Relaxed structures from a DFT study of the aqueous cleavage of the Si-O bond of Si(NH2)2(OH)-OSiH3 (a cluster model of silicon oxynitride) by water (helped by NH3); 3 further explicit waters

They can include metastable forms and fragments. Learned potentials proposed many of the starting structures.

The reactants' complex (19 H, 3 N, 6 O and 2 Si atoms, singlet), relaxed in B3LYP-D4 in a continuum of water:
30
pbc="F F F"
N -1.755 -0.402 -0.807
Si -0.801 0.165 0.54
N -0.846 1.899 0.407
O 0.696 -0.385 0.489
O -1.557 -0.33 1.936
Si -1.513 -0.268 3.573
O -0.306 0.001 -3.138
N 1.536 -1.647 -1.686
O 0.461 2.503 -2.044
O 1.74 -1.729 2.516
O 2.559 1.408 -0.392
H -2.657 0.066 -0.921
H -1.941 -1.408 -0.799
H -1.772 2.329 0.451
H -0.241 2.399 1.06
H 1.336 -2.652 -1.686
H -0.456 0.664 4.044
H -2.827 0.203 4.076
H -1.249 -1.62 4.124
H -0.914 -0.142 -2.35
H -0.848 -0.151 -3.926
H 1.006 -1.185 -2.45
H 1.216 -1.191 -0.76
H 2.541 -1.506 -1.825
H -0.057 2.355 -1.208
H 0.237 1.716 -2.585
H 1.319 -1.227 1.758
H 1.168 -2.498 2.65
H 1.922 0.757 0
H 2.001 1.876 -1.047

The products' complex (19 H, 3 N, 6 O and 2 Si atoms, singlet), relaxed in B3LYP-D4 in a continuum of water:
30
pbc="F F F"
N -1.264 1.774 -2.928
Si -0.909 1.05 -1.432
N -2.236 -0.231 -1.084
O -0.96 2.021 -0.189
O 1.109 -1.603 0.132
Si 1.841 -2.968 -0.335
O 0.403 0.113 -1.665
N 1.299 2.526 1.135
O -1.26 -1.616 1.225
O -1.756 0.989 2.192
O 2.207 -0.014 1.912
H -1.191 1.261 -3.803
H -1.526 -2.51 1.482
H -3.15 0.202 -0.908
H -2.368 -0.886 -1.864
H 0.394 2.357 0.579
H 1.048 -4.186 0.017
H 2.06 -3.015 -1.813
H 3.184 -3.137 0.301
H -1.934 2.536 -2.994
H 0.684 -0.56 -0.955
H 1.984 3.017 0.552
H 1.099 3.1 1.96
H 1.695 1.603 1.44
H -1.614 0.036 2.018
H -0.325 -1.689 0.849
H -2.005 -0.804 -0.242
H -1.498 1.411 1.331
H 1.823 -0.647 1.228
H 3.167 -0.129 1.857

An intermediate (19 H, 3 N, 6 O and 2 Si atoms, singlet), relaxed in B3LYP-D4 in a continuum of water:
30
pbc="F F F"
N -1.989 -1.502 0.078
Si -0.499 -0.221 0.364
N 1.005 1.051 0.809
O -1.596 0.761 1.11
O 0.235 -1.351 1.349
Si 1.365 -2.529 1.41
O -0.135 -0.161 -1.198
N -1.011 3.195 2.196
O 0.193 2.209 -2.327
O -1.278 -1.511 -3.138
O 2.321 -0.882 -1.892
H -2.721 -1.102 -0.516
H 1.134 2.263 -2.545
H 1.13 1.22 1.811
H 0.882 1.963 0.361
H -0.704 -1.37 -3.904
H 2.734 -1.951 1.394
H 1.227 -3.454 0.256
H 1.181 -3.29 2.669
H -1.674 -2.359 -0.385
H -1.326 1.65 1.497
H -1.874 3.601 2.568
H -0.348 3.163 2.975
H -0.638 3.872 1.526
H -2.439 -1.783 0.954
H 0.082 1.308 -1.898
H 1.893 0.681 0.458
H -0.842 -0.994 -2.391
H 2.305 -1.847 -1.963
H 1.387 -0.63 -1.627

An intermediate (19 H, 3 N, 6 O and 2 Si atoms, singlet), relaxed in B3LYP-D4 in a continuum of water:
30
pbc="F F F"
N -0.592 -2.114 -0.975
Si 0.126 -0.522 -1.145
N -1.681 0.028 -2.026
O -0.14 0.617 -0.005
O 1.697 -1.072 -0.58
Si 2.387 -1.329 0.866
O 0.759 -0.005 -2.629
N 1.652 2.401 0.345
O -1.817 -2.301 1.593
O -2.076 2.416 0.154
O -0.7 0.119 2.519
H -1.379 -2.381 -1.562
H -1.491 -1.488 2.037
H -2.472 -0.102 -1.39
H -1.663 1.021 -2.268
H 0.87 1.588 0.186
H 2.652 -0.064 1.606
H 1.553 -2.193 1.747
H 3.693 -2.011 0.664
H 0.066 -2.89 -0.927
H 1.716 -0.142 -2.666
H 1.312 3.299 -0.01
H 1.864 2.503 1.342
H 2.52 2.165 -0.146
H -2.349 2.386 1.082
H -1.398 -2.248 0.694
H -1.896 -0.481 -2.887
H -1.365 1.713 0.075
H -0.471 0.309 1.557
H -1.377 0.774 2.747

An intermediate (19 H, 3 N, 6 O and 2 Si atoms, singlet), relaxed in B3LYP-D4 in a continuum of water:
30
pbc="F F F"
N -0.441 -2.12 -0.634
Si -0.02 -0.492 -1.103
N -1.998 -0.206 -1.466
O -0.213 0.756 0.005
O 1.675 -0.704 -0.84
Si 2.71 -1.371 0.222
O 0.163 -0.031 -2.71
N 1.855 1.893 1.303
O -1.115 -2.081 2.171
O -1.352 3.141 -0.785
O -1.971 0.629 2.078
H -1.321 -2.53 -0.943
H -1.476 -1.173 2.259
H -2.578 -0.379 -0.64
H -2.184 0.758 -1.753
H 0.62 1.116 0.466
H 2.249 -1.222 1.628
H 2.879 -2.827 -0.042
H 4.039 -0.72 0.09
H 0.289 -2.827 -0.701
H 1.09 -0.042 -2.989
H 1.56 2.833 1.578
H 2.123 1.408 2.163
H 2.708 2.005 0.751
H -0.912 3.388 -1.611
H -0.843 -2.121 1.221
H -2.354 -0.808 -2.214
H -0.927 2.29 -0.523
H -1.383 0.718 1.286
H -2.871 0.721 1.733

An intermediate (19 H, 3 N, 6 O and 2 Si atoms, singlet), relaxed in B3LYP-D4 in a continuum of water:
30
pbc="F F F"
N -1.187 0.072 -0.852
Si -0.422 0.124 0.944
N 0.269 0.136 2.776
O -1.266 -1.242 1.399
O -1.165 1.574 1.238
Si -1.269 3.182 0.966
O 1.114 0.083 0.402
N 0.78 -3.49 0.139
O 0.228 2.124 -2.493
O 0.263 -2.149 -2.278
O 1.735 0.066 -2.045
H -0.866 0.877 -1.417
H 0.913 1.381 -2.364
H -0.477 0.202 3.475
H 0.808 -0.707 2.993
H -1.84 -1.668 0.747
H 0.085 3.773 0.819
H -1.959 3.811 2.118
H -2.046 3.449 -0.27
H -0.901 -0.772 -1.379
H 0.625 -4.499 0.195
H 0.159 -3.051 0.823
H 0.894 0.933 2.931
H 1.736 -3.322 0.46
H -2.211 0.103 -0.847
H 0.571 2.877 -1.991
H 0.461 -2.662 -1.448
H 1.377 0.073 -0.61
H 2.694 0.099 -2.173
H 0.901 -1.379 -2.259

An intermediate (19 H, 3 N, 6 O and 2 Si atoms, singlet), relaxed in B3LYP-D4 in a continuum of water:
30
pbc="F F F"
N -1.48 -0.582 1.727
Si -0.369 0.642 0.612
N 1.077 0.331 1.993
O -1.698 0.826 -0.526
O 0.748 1.722 -0.187
Si 0.753 2.331 -1.693
O 0.179 -0.781 -0.212
N 2.853 -0.789 -1.024
O -3.12 -1.371 -1.306
O -1.016 -3.114 -0.501
O -0.973 1.908 1.675
H -2.154 -1.076 1.136
H -2.484 -2.084 -1.087
H 0.763 0.504 2.951
H 1.476 -0.611 1.964
H -2.278 1.554 -0.265
H -0.318 3.344 -1.907
H 0.604 1.291 -2.747
H 2.058 3.011 -1.916
H -2.02 -0.07 2.429
H 2.951 -0.542 -2.012
H 3.353 -1.671 -0.894
H 1.845 0.983 1.815
H 3.367 -0.08 -0.496
H -0.949 -1.304 2.221
H 1.13 -0.763 -0.505
H -2.628 -0.547 -1.058
H -0.51 -2.253 -0.396
H -0.562 2.755 1.458
H -0.598 -3.566 -1.248
